tetragonal (P42/nmc) ZrO2 with Se on 1.56% of the anion sites, stress-free, Zr32O63Se cell / r²SCAN+rVV10 (remark: this method missed its lab check) / energy relative to the polar orthorhombic Pca2_1 phase: 39.2 meV per formula unit
a-In-Nb-O (In:Nb = 5:1) containing an H_i defect, mean of 3 sites, hydroxyl O bonded to 1 In + 1 Nb, EF = E_CBM, relative to ½H₂ / HSE (remark: a learned potential made the glass; not checked against measurements; single trapped electrons weren't searched, and may be lower in hybrids) / ΔEf (charge +1): -0.51 eV